Computed values

Task: estimate the r²SCAN molecular dynamics result for the recoil ejection of HfCl from the surface of monoclinic HfO2 (-111) slab, initially bare and then modified by exchanging O for 2 Cl (0.8 per nm²) (Hf at z_top − 1.77 Å (z_top = highest atom), HfCl kicked as one unit along the outward normal with its shared ligands, bonded to the surface via 5 Hf-O, 1 Hf-Cl and 1 Cl-Hf, A = 1.31 nm², T = 0 K) (remark: not checked against measurements; may be off, as the trajectory didn't conserve energy well; it passes close to another atom; the threshold for a recoil of one of its atoms alone could be quite different).
Answer: threshold recoil energy at which the Hf leaves as HfCl2O 18.6 eV